Calculations on an O vacancy near the interface of HfO2 on GaN(0001) (3.5 Å into the amorphous HfO2 from interface 2, the N face, (000-1), of GaN against HfO2, at a site bonded to 4 Hf) with HSE (remark: one site in one model; one charge is only metastable; this method missed its lab check; includes rebonding) yield a vertical trap level above EV of GaN, charge state 0 → +1 of 2.25 eV, a reorganization energy in the final charge state, q = 0 → +1 of 1.05 eV and a ΔQ (+1/0) of 10.9 amu^½ Å.

Calculations on the aqueous equilibrium [Hf(OH)4(H2O)2] + C9H7NO ⇌ [Hf(C9H6NO)(OH)3(H2O)] + 2 H2O (ligand, in any protonation state: 8-hydroxyquinolinate) with r2SCAN-D4/SMD//B3LYP-D4 with 12 explicit outer waters (remark: not checked against measurements, and ωB97M-V/SMD's mean absolute error on binding constants is 2.5 log units) yield a logarithmic equilibrium constant log K at 25 °C of 8.2.